With rev-vdW-DF2, we obtain for CoCl₂ on the Al/Co-terminated CoAl(110) surface at an initial Co adatom coverage of 17.6 nm⁻² (0.91 nm² cell) (remark: this method missed its lab check on clean surfaces; it may split as it lands) an Ead (negative = bound) of -3.93 eV.